Simulation summary

| Crystal | Symmetry | System | Theory | Remark | Enthalpy of formation [eV/atom] |
|---|---|---|---|---|---|
| Co4NiCu | P3m1, no. 156 | - | SCAN | - | 0.0 |
| PbHgZnTe3 | I4mm, no. 107 | - | hybrid DFT (HSE06) | doubtful: it includes the strain energy of another functional's geometry | -0.2 |
| Ti3Cu2NiGa2Al | Amm2, no. 38 | - | DFT (PBEsol) | - | -0.4 |
| TaPt6Pb | Cmmm, no. 65 | Cmmm site ordering | BEEF-vdW | doubtful: it includes the strain energy of another functional's geometry | -0.3 |
| RaCaScNbO6 | F-43m, no. 216 | - | DFT (r2SCAN) | - | -3.3 |
| Al7P2N3Sb2 | Cm, no. 8 | - | PET-MAD-S 1.6 (machine-learned potential) | - | -0.6 |
| Pt5Ag | P-62m, no. 189 | - | DFT (PBEsol) | - | 0.1 |
| Ge2Si3 | Imma, no. 74 | - | DFT (PBEsol) | - | 0.0 |
| C2H4O2SSe | Pc | - | MS-PBEl | doubtful: it includes the strain energy of another functional's geometry | -0.3 |
| SnNbPt2Se8 | P2/m, no. 10 | - | hybrid DFT (HSE06) | doubtful: it includes the strain energy of another functional's geometry | -0.5 |
| SnWSSe3 | Pm, no. 6 | - | RPA@r2SCAN | - | -0.4 |
| Sc6HfGeN | F-43m, no. 216 | - | PET-OMat-S (machine-learned potential) | - | -0.5 |